DFT results

Crystal & Space group & Case & Functional & Remark & Result \\
\hline
La6C2N & C2/m & (010) surface, 7.3 Å film & vdW-DF-C09 & - & work function Φ 1.6 eV \\
(010)-oriented Ti$_5$In surface & Amm2 & 7.3 Å thick & DFT-PBEsol & - & surface formation energy 1.9 J/m² \\
SnSi$_{11}$ & P31m & neutral silicon vacancy defect (site 5 of 5), 36-atom supercell, Si-rich conditions & MACE-MPA-0 (machine-learned potential) & - & defect formation energy 2.8 eV \\
(100)-oriented Nb$_2$W$_2$Mo$_3$ surface & C2/m & 5.0 Å thick & PET-OMat-S (machine-learned potential) & - & surface formation energy 2.9 J/m² \\
(11-20)-oriented Na$_2$CdSTe surface & P3m1 & 6.8 Å thick & N12-SX & - & theoretical E$_g$ 2.5 eV \\
NiMoAlB$_2$ & C2/m & - & DFT-r2SCAN & - & density ρ 6.418 g/cm^3; mean distance to the closest neighbouring atom 2.023 Å; cell length a 6.547 Å; lattice parameter b 5.769 Å; cell length c 6.020 Å; ∠(a, c) of the conventional cell 112.3 deg \\
NaTlS$_3$ & Cm & neutral sodium-on-thallium antisite, 30-atom host supercell, chemical potentials taken from the elemental phases & DFT-r2SCAN & - & defect formation energy -1.3 eV \\
Hf$_4$CuZn & P4/mcc & neutral zinc-on-hafnium antisite, 24-atom simulation cell & DFT-HSE06 & - & near-Fermi-level density of states (DOS, window half-width ≈ 0.4 eV) 0.733 states/eV per atom \\
Mn3Pt & Pm-3m & (111) surface, 8.3 Å film & DFT-r2SCAN & - & near-Fermi-level density of states (DOS, window half-width ≈ 0.2 eV) 1.166 states/eV per atom; spin polarisation in the vicinity of the Fermi level 7.04 %; largest atomic spin magnetic moment 3.456 Bohr magnetons \\
Hf$_2$TiGe$_2$ & P4/mbm & - & r2SCAN+SOC & - & near-Fermi-level density of states (DOS, window half-width ≈ 0.4 eV) 0.698 states/eV per atom \\
Ba4Sn3Ge9 & Cm & - & MACE-MPA-0 (machine-learned potential) & - & incompressibility 41 GPa \\
HoAgTe2 & P-421m & - & DFT-HSE06 & doubtful & theoretical E$_g$ 1.5 eV \\
SrB$_2$PtO$_6$ & R-3 & - & SevenNet-0 (machine-learned potential) & - & C$_{44}$ 36.83 GPa; ν (Hill average) 0.325 \\
(0001)-oriented EuHg$_3$ surface & P6$_3$/mmc & 7.6 Å thick & DFT-PBEsol & not the ground state & spin polarisation in the vicinity of the Fermi level 32.53 %; largest atomic spin magnetic moment 6.933 Bohr magnetons \\
PbO2 & Pnma & Co substituting for Pb, 1 in 8 & DFT-r2SCAN & - & cell length a 8.293 Å; lattice parameter b 3.398 Å; cell length c 5.594 Å; ⟨d$_{NN}$⟩ (dopant site, 7-fold coordination) 2.069 Å; change in cell volume per atom -1.857 % \\
(11-20)-oriented ScZr$_2$Rh$_4$Zn surface & R-3m & 9.0 Å thick & DFT-HSE06 & - & work function Φ 4.1 eV \\
ordered Ba$_{0.5}$Sr$_{0.5}$Al$_2$S$_2$Se$_2$ & C222 & - & DFT-r2SCAN & - & average distance between Sr and its 8 nearest neighbours 3.244 Å \\
(001)-oriented Ca$_3$Pd$_2$As$_4$ surface & C2/m & 16.1 Å thick & DFT-r2SCAN & - & work function Φ 4.2 eV \\
ScGeSe & P4/nmm & - & MACE-MPA-0 (machine-learned potential) & - & C$_{44}$ 38.42 GPa; ν (Hill average) 0.207 \\
Zr$_3$SSe$_3$Te$_2$ & P3m1 & antimony dopant on a tellurium site (site 1 of 2), 1 of 8 replaced & MS-PBEl & - & near-Fermi-level density of states (DOS, window half-width ≈ 0.4 eV) 0.234 states/eV per atom \\
(10-10)-oriented V$_2$ZnN surface & P6$_3$/mmc & 5.0 Å thick & r2SCAN+rVV10 & - & surface formation energy 2.6 J/m² \\
Li$_8$TeSe$_3$O$_{16}$ & P2 & - & evGW0@PBEsol & - & theoretical E$_g$ 4.9 eV \\
MnAu2Ag & I-4m2 & (100) surface, 4.0 Å film & DFT-PBEsol & - & work function Φ 4.7 eV \\
(010)-oriented Zr$_3$B$_4$ surface & Immm & 8.8 Å thick & SOGGA & doubtful: it includes the strain energy of another functional's geometry & surface formation energy 3.4 J/m² \\
(010)-oriented ordered In$_{0.8}$Ga$_{0.2}$P$_{0.2}$As$_{0.8}$ surface & Cm & 4.2 Å thick & HISS & - & electron affinity 3.4 eV \\
CaYPTe & R3m & - & DFT-r2SCAN & - & incompressibility 59 GPa \\
(10-10)-oriented Sc$_3$CuZn$_3$Si$_2$ surface & P-62m & 5.5 Å thick & DFT-PBEsol & - & work function Φ 3.6 eV \\
CoNi4Si10 & C2/m & Sb substituting for Si (site 1 of 5), 1 in 30 & DFT-PBEsol & - & substitution energy E$_{sub}$ 2.0 eV \\
HCrO$_2$ & Cc & neutral hydrogen vacancy defect, 32-atom simulation cell & DFT-PBEsol & doubtful: it relaxed to a cell whose proportions differ from the given one's by over 8% & total spin magnetic moment of the cell 0.294 Bohr magnetons; largest atomic spin magnetic moment 2.383 Bohr magnetons \\
NaLi2Sc6Nb3N12 & Fmm2 & - & DFT-HSE06 & - & electron effective mass m* 0.51 m_e \\
La$_2$Rh$_2$Au & P4/mbm & - & HSEsol+SOC & - & theoretical E$_g$ 0.0 eV \\
SrO2 & Cmcm & Ba substituting for Sr, 6.25% Ba & DFT-HSE06 & - & theoretical largest energy gap near the Fermi level 4.436 eV; theoretical occupied-unoccupied gap 4.436 eV \\